| compound | space group | method | Zr 4d projected DOS at the Fermi level (states/eV per Zr atom) | Ti 3d projected DOS at the Fermi level (states/eV per Ti atom) | Pd 4d projected DOS at the Fermi level (states/eV per Pd atom) |
|---|---|---|---|---|---|
| Zr6TiPd | I4/mmm | DFT (r2SCAN) | 0.92 | 0.65 | 0.23 |